Computed values

* monoclinic Cu₃PtO₄ (space group P2/c): r²SCAN net magnetization 0.00 Bohr magnetons per atom